Simulation summary

When TaNb2Mo [F-43m] is calculated with r2SCAN meta-GGA, the L* value is 79, the a* value is 0.00, the color parameter b* is 0.00 and the chroma in the CIE L*a*b* colour space is 0.00.
When C24H34N2O12 [P-1] is calculated with r²SCAN+rVV10, the electron effective mass along an axis tilted 8 degrees from [110] is 8.7 m₀ and the electron effective mass along an axis tilted 8 degrees from [1−10] is 33 m₀.
When HfFeAl [Imma] is calculated with r2SCAN meta-GGA, the average Hf Bader charge is 1.16 e, the average Fe Bader charge is -1.48 e and the average Al Bader charge is 0.31 e.
When Rb2MgSnF6 [Fm-3m] is calculated with r2SCAN meta-GGA, the calculated E_gap is 4.66 eV.
We ran r2SCAN meta-GGA on Zn2InAsO6 [C2/c] and found that its ΔE_hull is 50 meV per atom, its cohesive energy E_c is 4.10 eV/atom and its calculated density is 6.12 g/cm³.
When La3Rh2Zn2Si4 [Immm] is calculated with r2SCAN meta-GGA, the second-order elastic constant C11 is 200 GPa, the second-order elastic constant C12 is 68.1 GPa, the second-order elastic constant C13 is 60.4 GPa, the second-order elastic constant C22 is 162 GPa, the second-order elastic constant C23 is 76.9 GPa and the second-order elastic constant C33 is 168 GPa.
When La3PdSn2 [Pnma] is calculated with r2SCAN meta-GGA, the atomic volume is 30.9 A^3/atom.
We ran r²SCAN+rVV10 on Rb2TeBr4F2 [C2/m] and found that its EFG tensor eigenvalue V_zz for Rb is -2.64 ×10²¹ V/m², its Rb-site field-gradient asymmetry parameter is 0.97, its magnitude of e²qQ/h at the Rb site is 8.53 MHz, its highest Rb NQR frequency is 4.89 MHz, its EFG tensor eigenvalue V_zz for Te is 20.3 ×10²¹ V/m² and its Te-site field-gradient asymmetry parameter is 0.04.